CaMg5P4 (P-3m1)
functional: HSE06 hybrid DFT
average volume per atom: 20.4 A^3/atom

Rb2SnZn2Te4 (C2/m)
functional: PET-OMAD-S (machine-learned potential)
compression modulus: 22 GPa